Computed values

PBEsol predicts that the band of the Si-O stretch of OH bonded to Si (mixed with the motion of the slab's own bonds; 2 modes per cell) at the reacting site after the step O-H* + Si(nPr)(OMe)3 → O-Si(nPr)(OMe)2* + MeOH on a-SiO2 (4.1 OH/nm²) (cell covering 1.5 square nanometres) (remark: not checked against measurements; one small patch, and a learned potential made the glass; the product may have lower forms; less sure, as it couples to atoms that were held) has an infrared intensity per cell for polarization perpendicular to the surface of 91 km/mol.
HSE06 ΔSCF on r2SCAN geometries gives a hydroxyl's O at interstitial H (charge -1; with two electrons trapped on metals) in am-InGaZnO4 (remark: a learned potential made the glass; some sites may ionize in a larger cell; some sites aren't minima in HSE06; most sites include a lasting rearrangement of the glass; most sites are probably less stable than at charge +1) a 1σ spread of the O 1s core-level binding-energy shift over 63 sites of 0.48 eV.
ωB97X-D3(BJ) gives the gas-phase reaction Ru(dmpd)2 + Si(OH)4 → Ru(OSi(OH)3)(dmpd) + Hdmpd (second reactant: a molecular model of a silanol, in a model with no Si-H; surface modeled: silica; Hdmpd: 2,4-dimethyl-1,3-pentadiene, dmpd: 2,4-dimethylpentadienyl) a length of the reacting Ru–C bond in the first reactant of 2.15 Å, a Mayer bond order of the reacting Ru-C bond in the first reactant of 2.79, a Hirshfeld charge of Ru in the first reactant of 0.38 e, a second reactant's reacting H–O bond length of 0.96 Å and a H-O Mayer BO (reacting bond, reactant 2) of 0.94.
r2SCAN gives an O vacancy with added H near the interface of amorphous SiO2 on amorphous InGaZnO4 (5.6 Å into the amorphous SiO2 from interface 1) (remark: one site in one model; the passivant doesn't stay bonded at the defect; its depth differs with its charge; this method missed its lab check) an O–H bond length in charge state +3 of 0.994 Å, a harmonic O-H bond-stretching frequency, q = +3 of 3212 1/cm, an anharmonic O-H stretch wavenumber, charge state +3 of 2905 1/cm, a harmonic ω(O-D) at charge state +3 of 2339 1/cm and an anharmonic O-D LVM wavenumber, q = +3 of 2177 1/cm.
r2SCAN+rVV10 gives MoO2Cl2 adsorbed on bare noncrystalline HfO2 (cell footprint 1.19 nm²) (remark: one patch of a glass that a learned potential made) a difference in cell dipole moment, after minus before adsorption (positive if its positive end points outward) of -0.33 e Å, a zero-point energy correction to the adsorption energy of 0.03 eV and an adsorption entropy ΔS_ads at 250 °C and 1 bar, harmonic approximation of -192 J/(mol K).
CCSD(T)//ωB97X-D3(BJ) gives the gas-phase dissociation IrHF3 → IrHF2 + F (remark: not checked against measurements) a bond dissociation energy at 0 K of 2.74 eV.
scalar-relativistic Hartree-Fock predicts that the isolated neutral Li–Cs diatomic system (lowest state found, E(AB) − E(A) − E(B)) (remark: not checked against measurements) has a pair interaction energy at an interatomic distance of 0.35 Å of 969.3 eV, a pair interaction energy at an interatomic distance of 0.4 Å of 705.8 eV, a pair interaction energy at an interatomic distance of 0.45 Å of 531.1 eV, a pair interaction energy at an interatomic distance of 0.5 Å of 408.2 eV, a pair interaction energy at an interatomic distance of 0.6 Å of 249.3 eV and a pair interaction energy at an interatomic distance of 0.7 Å of 157.3 eV.
PBEsol on r2SCAN geometries predicts that interstitial Zn in amorphous TaN (starting positions at the largest voids, after relaxation, mean over sites) (remark: the same calculation in r2SCAN missed its lab check; a learned potential made the glass; the glass settled further at some sites; single hops understate the barrier to diffusion) has a lowest single-hop migration barrier of 1.32 eV and a solution energy at the saddle point of the lowest-barrier hop, relative to bulk Zn of 2.32 eV.
r2SCAN predicts that the titanium adatom on the mixed silicon–titanium termination of FeB-type TiSi(010) (unreconstructed) (remark: not checked against measurements; its lowest form is Ti on Si's site plus Si adatom; uses lower magnetic states in which it wasn't relaxed; this ideal face wouldn't be stable in equilibrium) has an effective formation energy (stoichiometric bulk reference, 300 °C) of 1.00 eV.
transition-state theory on rev-vdW-DF2//r2SCAN+rVV10 gives the reaction BH3(g) → BH2* + H* (dissociative adsorption) at two bonded surface atoms (bare Ge and bare Ge) on otherwise H-covered Ge(110) (1.36 nm² cell) (remark: r2SCAN+rVV10 missed its lab check on barriers) a base-10 logarithm of the rate constant (s⁻¹) at 300 °C, with the start of the path as the reference state of 9.5, a base-10 logarithm of the rate constant (s⁻¹) at 400 °C, with the start of the path as the reference state of 9.9 and a base-10 logarithm of the rate constant (s⁻¹) at 500 °C, with the start of the path as the reference state of 10.2.
r2SCAN gives Mo solute at the (20-21)[1-210] symmetrical tilt grain boundary in hcp Ru (X_Ru substitutional at the GB, distance to GB plane 2.4 Å, one X atom per 0.72 nm²) (remark: this method missed its lab check) a segregation energy relative to a substitutional site in bulk Ru (negative = favorable segregation) of -0.06 eV.
LAK on r2SCAN geometries gives an O atom (bonded to 2 In and 2 Zn; to 1 In and 3 Zn without the defect; 2.29 Å from the defect) at an O vacancy holding one H (charge -1; as H on metal; the missing O was bonded to 1 In and 3 Zn; nearest metals Zn at 1.6 Å, Zn at 1.8 Å, In at 2.0 Å, Zn at 2.2 Å and Zn at 3.1 Å) in amorphous multicomponent oxide with In, Ga and Zn cations in a mole ratio of 5:1:6 (remark: such values missed their lab check; a learned potential made the glass; it may ionize in a larger cell; metals trap two of the electrons, and in HSE06 such forms are almost never as stable as charge +1) an oxygen-17 quadrupolar coupling C_Q of 2.99 MHz.
ωB97M-V/C-PCM//B3LYP-D4 gives the aqueous cleavage of the Si-N bond of SiH-NH at a corner of the cage Si4(NH)6, whose other corners bear H (a cluster model of silicon nitride) by HF (3 further explicit waters, etchant at 1 mol/L, associative path) (remark: this method missed its lab check; the change with temperature is unreliable; ωB97M-V's Si-N barriers are far below those from measured etch rates) a base-10 logarithm of the per-bond Eyring rate in s⁻¹ at 80 °C and an etchant concentration of 1 mol L⁻¹ of 7.2.
one-shot HSE06 on r2SCAN+rVV10 orbitals and geometries gives a free-standing fluorite-type CeO2 (Fm-3m) nanosheet with (110) faces and 8 cation layers (after adsorption of 4 HF per 42 Å² on each of the two surfaces) (remark: not checked against measurements; sensitive to the arrangement of H) a shift in bulk-based ionization potential from the bare-slab value (averaged over both surfaces) of 2.15 eV.
ωB97X-D3(BJ) gives the product complex for the gas-phase ligand-exchange reaction GaF3 + Al(CH3)3 → Ga(CH3)F2 + Al(CH3)2F (spin singlet) a Ga–F distance (bond broken in the reaction) of 1.93 Å, a Mayer bond order of the Ga–F bond broken in the reaction of 0.48, an Al–C distance (bond broken in the reaction) of 4.25 Å, a Mayer bond order of the Al–C bond broken in the reaction of 0.00, a Ga–C separation for the bond created by the reaction of 1.93 Å and a Mayer bond order (MBO) of the Ga–C bond created during the reaction of 1.13.
B2GP-PLYP-D3(BJ)//ωB97X-D3(BJ) predicts that the gas-phase DEA reaction ScHCl2 + e⁻ → ScHCl + Cl⁻ (remark: not checked against measurements) has a 0 K thermochemical threshold energy of 1.75 eV.